Compound & Space group & Theory & Result \\
\hline
tetragonal Ag2CdSiTe4 & I-4, no. 82 & HSE06 & computed min. direct gap 1.44 eV; computed E_gap with SO coupling 1.19 eV \\
TaNb2O6 & P21/c & HSE06 & computed min. direct gap 0.68 eV \\
orthorhombic cadmium hydroxyfluoride & Pmn2_1, no. 31 & HSE06+D3 & computed min. direct gap 3.84 eV; computed E_gap with SO coupling 3.79 eV; crystal density 5.42 g/cm^3; E_hull (compound itself excluded from the hull) 9 meV per atom \\
pyrochlore gadolinium ruthenate & - & r2SCAN+U & computed min. direct gap 1.61 eV \\